{"formula": "Ru(Me-amd)(CO) adsorbed on Ru(0001) precovered with 9.8 O per nm²", "case": "1.02 nm² cell, Me-amd: N,N'-dimethylacetamidinate", "xc": "rev-vdW-DF2", "remark": "this method missed its lab check on clean surfaces", "ΔE_form, energy zero set by solid Ru and CH4, NH3, H2O and H2 gases [eV]": 6.03}